Computed values

* gas-phase ligand exchange Nb(N(CH<sub>3</sub>)<sub>2</sub>)5 + BH<sub>3</sub> → NbH(N(CH<sub>3</sub>)<sub>2</sub>)4 + BH<sub>2</sub>N(CH<sub>3</sub>)<sub>2</sub>: ωB97X-D3(BJ) r(Nb–N) of the reacting bond in the first reactant 2.03 angstrom, Nb–N Mayer bond order in the first reactant (reacting bond) 0.93, Hirshfeld charge q_Nb in reactant 1 0.85 e, B–H bond length (reacting bond, second reactant) 1.20 angstrom, Mayer's bond order for the reacting boron-hydrogen bond in the second-listed reactant 0.98, boron partial charge in reactant 2 (Hirshfeld scheme) 0.18 e